Calculated properties

At the r²SCAN+rVV10 level, Sc₃Ni₂Ir [P4/mmm] shows a mass per unit volume of 7.80 g/cc, an energy relative to the most stable decomposition products of 16 meV/atom, a cohesive energy of 5.69 eV per atom and a density of states at the Fermi level of 0.52 per eV per atom.

According to r2SCAN meta-GGA, Ni₄Au₂Si₇ [C2/m] has a ΔH_f of -0.3 eV per atom.

At the r2SCAN meta-GGA level, the (001) surface of Cs2MgF4 [I4/mmm] shows a specific surface energy of 0.1 J/m2.

At the r²SCAN+rVV10 level, Sb₄As₃ [R-3m] shows a bulk modulus B_0 of 42 GPa.